compound & case & method & remark & d$_{min}$(Ru–Al) [Å] & longest Ru–Al bond length [Å] & minimum Ru–Ru bond length [Å] & longest Ru-Ru bond distance [Å] & substrate–adsorbate bond distance d(Ru–Si) [Å] & substrate–adsorbate bond distance d(Ru–Cl) [Å] \\
\hline
clean RuAl(110) & surface Ru atom (bonded to 6 Al and 4 Ru, and to Si and Cl of the adsorbate; 0.2 Å above the adsorbate-free surface's top heavy atom) beside reacted SiMe3Cl (split into C2H6Si (on Ru), CH3 (on Ru) and Cl (on Al and Ru)), coverage 1.00 × 10¹⁴ cm⁻² & r2SCAN+rVV10 & other products may be lower & 2.55 & 2.72 & 2.88 & 3.13 & 2.42 & 2.49 \\